Computed values

We ran r2SCAN with HSE06 band edges on SiGe(001) contacted by Ir and found that its Ec − EF at the interface is 0.839 eV and its EF − Ev at the interface is 0.195 eV.